Calculated properties

* Sr-Mg-Pt-Ga compound SrMgPtGa<sub>2</sub> [Imm2]: DFT-r2SCAN density of electronic states at ε<sub>F</sub> 0.54 per eV per atom
* LaMn6Ge6 [Amm2]: DFT-r2SCAN density of electronic states at ε<sub>F</sub> 0.35 per eV per atom
* Hf-Ru-Pt-Al compound HfRuPtAl [I-4m2]: DFT-r2SCAN density of electronic states at ε<sub>F</sub> 0.20 per eV per atom
* LiYPtGe2 [I-4m2]: DFT-r2SCAN density of electronic states at ε<sub>F</sub> 0.29 per eV per atom
* Y-Pd-Ag compound Y<sub>3</sub>Pd<sub>8</sub>Ag [R3m]: DFT-r2SCAN density of electronic states at ε<sub>F</sub> 0.49 per eV per atom
* Y<sub>8</sub>GaP<sub>3</sub>Se<sub>4</sub> [R-3m]: DFT-r2SCAN density of electronic states at ε<sub>F</sub> 0.27 per eV per atom
* Y7Al2Te2 [Imm2]: DFT-r2SCAN density of electronic states at ε<sub>F</sub> 0.46 per eV per atom
* BaSrPdAg [F-43m]: DFT-r2SCAN density of electronic states at ε<sub>F</sub> 0.56 per eV per atom